{"formula": "CaIrPdSi2", "sg": "I-4m2", "xc": "r²SCAN", "electric field gradient Vzz at Ir [×10²¹ V/m²]": -10.1, "ηQ(Ir)": 0.00}
{"formula": "SrBe3O4", "sg": "P-62c", "case": "holes", "xc": "HSE06 + spin-orbit coupling", "maximum power factor per unit relaxation time (PF/τ) at 900 K [×10¹⁰ W/(m K² s)]": 46}
{"formula": "SbTe", "sg": "P-3m1", "case": "p-type conduction", "xc": "r2SCAN + spin-orbit coupling", "remark": "The undoped crystal's own electrons and holes change the coefficient by 10 μV/K or more up to 10¹⁹ per cm³ at 300 K, up to 10²⁰ at 600 K and up to 10²⁰ at 900 K, and the second set's often at heavier doping and lower temperature too. Those values hang on the overlap, and on giving electrons and holes the same relaxation time. r2SCAN can close a real gap. HSE06 gives these bands no gap", "Seebeck coefficient (1e+20 cm⁻³ doping, 900 K) [μV/K]": 64, "Seebeck coefficient (1e+21 cm⁻³ doping, 900 K) [μV/K]": 58}
{"formula": "SrAu2(SO4)4", "sg": "Fddd", "xc": "r²SCAN", "electric field gradient Vzz at Au [×10²¹ V/m²]": 7.55, "ηQ(Au)": 0.45}
{"formula": "Tm2Ti2O7", "sg": "Fd-3m", "case": "Ti monovacancy (VTi), in the growth that favours it most", "xc": "r2SCAN with HSE06 band edges", "charge-state +3 formation energy (EF at the VB maximum) [eV]": 1.17}
{"formula": "ordered Sn0.25Ge0.75O2", "sg": "Immm", "case": "Ge self-interstitial (Ge_i), in the growth that favours it most", "xc": "r2SCAN with HSE06 band edges", "remark": "further charges may be stable", "charge-state +4 formation energy (EF at the VB maximum) [eV]": -6.62, "charge-state +3 formation energy (EF at the VB maximum) [eV]": -3.83, "charge-state +2 formation energy (EF at the VB maximum) [eV]": -2.09}
{"formula": "Al2BiSb", "sg": "I-42d", "case": "Bi vacancy", "xc": "DD-RSH-CAM", "(+/−) transition level above the valence band [eV]": 0.55, "(+/−) transition level below the conduction band [eV]": 0.80, "(−/2−) double acceptor level above the valence band [eV]": 0.77, "(−/2−) double acceptor level below the conduction band [eV]": 0.58, "(2−/3−) triple acceptor level above the valence band [eV]": 0.82, "(2−/3−) triple acceptor level below the conduction band [eV]": 0.52}
{"formula": "CaGe4O9", "sg": "C2", "case": "Ge monovacancy (VGe), site 4c at 0.22 0.29 0.32", "xc": "r2SCAN with HSE06 band edges", "remark": "further charges may be stable", "(4+/3+) transition level above the valence band [eV]": 0.72, "(4+/3+) transition level below the conduction band [eV]": 4.45}
{"formula": "CuAu-ordered CuAlSe2", "xc": "r2SCAN+rVV10", "one-dimensional r.m.s. amplitude of vibration of copper atoms at 298 K [Å]": 0.154, "one-dimensional r.m.s. amplitude of vibration of aluminum atoms at 298 K [Å]": 0.115, "one-dimensional r.m.s. amplitude of vibration of selenium atoms at 298 K [Å]": 0.122}
{"formula": "WPd2Au", "sg": "R-3m", "case": "gold-197 Mössbauer spectra", "xc": "r²SCAN", "Mössbauer quadrupole splitting of gold [mm/s]": 1.41, "electric field gradient Vzz at Au [×10²¹ V/m²]": 13.3, "ηQ(Au)": 0.00}
{"formula": "Ni2Rh3Pt4", "sg": "C2/m", "xc": "r2SCAN + spin-orbit coupling", "orbital moment of Ni for a-axis magnetisation [Bohr magnetons]": 0.048, "orbital moment of Ni with magnetisation in the [0.30 0 1] direction [Bohr magnetons]": 0.022}
{"formula": "Na2CuHgBr6", "sg": "P1", "xc": "r2SCAN+U+rVV10", "modulus of the mercury nuclear quadrupole coupling e²Qq/h [MHz]": 361, "frequency of the uppermost Hg NQR line [MHz]": 181}
{"formula": "Bi2Ge3Te6", "sg": "R-3m", "case": "electrons", "xc": "r2SCAN + spin-orbit coupling", "remark": "The undoped crystal's own electrons and holes change the coefficient by 10 μV/K or more up to 10¹⁹ per cm³ at 300 K, up to 10¹⁹ at 600 K and up to 10²⁰ at 900 K, and the second set's often at heavier doping and lower temperature too. Those values, of which some even have their sign reversed, hang on the gap, and on giving electrons and holes the same relaxation time. r2SCAN usually makes a gap too narrow. HSE06 gives these bands a gap of 0.19 eV", "Seebeck coefficient (1e+18 cm⁻³ doping, 900 K) [μV/K]": 105, "Seebeck coefficient (1e+19 cm⁻³ doping, 900 K) [μV/K]": 84}
{"formula": "KZnB3O6", "sg": "P-1", "case": "at 300 K", "xc": "r²SCAN", "lattice thermal conductivity along the a axis [W m-1 K-1]": 2.8, "κL,b [W m-1 K-1]": 3.1, "lattice thermal conductivity κl in the c direction [W m-1 K-1]": 3.2}
{"formula": "Fm-3m Co(111) on F-43m BP(111)B", "xc": "r2SCAN+rVV10 with HSE06 band edges", "remark": "this method failed a lab check: a barrier's change between two metals on one substrate", "n-type Schottky barrier height [eV]": 0.97, "p-type Schottky barrier height [eV]": 0.97}
{"formula": "monoclinic As2Te3", "case": "F replacing Te (FTe), site 4i at 0.28 0 0.34, in the growth that favours it most", "xc": "r2SCAN+rVV10 with HSE06 band edges", "charge-state +1 formation energy (EF at the VB maximum) [eV]": 0.44}
{"formula": "Ta2MoFe", "sg": "P4/mmm", "xc": "r2SCAN + spin-orbit coupling", "magnetocrystalline anisotropy constant [MJ/m³]": 4.89, "magnetocrystalline anisotropy energy [meV per magnetic atom]": 1.9}
{"formula": "La3AlS6", "sg": "Cmc21", "xc": "r2SCAN+rVV10 and r2SCAN", "effective mass of the electron polaron [mₑ]": 2.1}
{"formula": "ordered Ga0.875Al0.125As", "sg": "F-43m", "case": "Mn replacing Ga (MnGa), site 4a at 0 0 0, in the growth that favours it most", "xc": "r2SCAN with HSE06 band edges", "remark": "further charges may be stable", "formation energy ΔEf with the Fermi level at the center of the bandgap [eV]": 0.62}
{"formula": "YTiIr2Al", "sg": "I-4m2", "xc": "r²SCAN", "electric field gradient Vzz at Ir [×10²¹ V/m²]": -30.5, "ηQ(Ir)": 0.63, "modulus of the iridium nuclear quadrupole coupling e²Qq/h [MHz]": 602, "frequency of the uppermost Ir NQR line [MHz]": 320}
{"formula": "NaSr2IrO6", "sg": "P21/c", "xc": "r2SCAN shifted to the HSE06 gap", "direct optical absorption coefficient α at λ = 589 nm [per μm]": 6.5}
{"formula": "MgZrPt", "sg": "Pnma", "xc": "r²SCAN", "electric field gradient Vzz at Pt [×10²¹ V/m²]": 11.3, "ηQ(Pt)": 0.79}
{"formula": "Ta4Ir2N", "sg": "Fd-3m", "case": "iridium-193 Mössbauer spectra", "xc": "r²SCAN", "Mössbauer quadrupole splitting of iridium [mm/s]": 1.80, "electric field gradient Vzz at Ir [×10²¹ V/m²]": 11.7, "ηQ(Ir)": 0.00}
{"formula": "YCo2Ge2", "sg": "I4/mmm", "xc": "r²SCAN", "critical temperature for antiferromagnetic order [K]": 129, "molecular-field ordering temperature [K]": 184, "θCW [K]": -251, "total magnon bandwidth W_mag [meV]": 228, "max. magnon speed [km/s]": 99, "lowest magnon velocity [km/s]": 36}